Calculated properties

cubic CdAu$_2$La in Fm-3m by DFT (r2SCAN) => E$_{form}$ -0.70 eV atom⁻¹